Calculated properties

Within r2SCAN + SOC, BaYCuTeSe2 (Cmcm) (remark: The undoped crystal's own electrons and holes change the coefficient by 10 μV/K or more up to 10¹⁸ per cm³ at 900 K, and the second set's often at heavier doping and lower temperature too. Those values hang on the gap, and on giving electrons and holes the same relaxation time. r2SCAN usually makes a gap too narrow. HSE06 gives these bands a gap of 1.32 eV) is found to have an intrinsic σ/τ along the a axis at 600 K of 0.0011 ×10¹⁸ per Ω m s, an intrinsic σ/τ along the a axis at 900 K of 0.038 ×10¹⁸ per Ω m s, an intrinsic electrical conductivity in the b direction divided by the relaxation time at 600 K of 0.00021 ×10¹⁸ per Ω m s, an intrinsic electrical conductivity in the b direction divided by the relaxation time at 900 K of 0.0072 ×10¹⁸ per Ω m s, a c-axis electrical conductivity per relaxation time σ/τ of the undoped material at 600 K of 0.00049 ×10¹⁸ per Ω m s and a c-axis electrical conductivity per relaxation time σ/τ of the undoped material at 900 K of 0.017 ×10¹⁸ per Ω m s.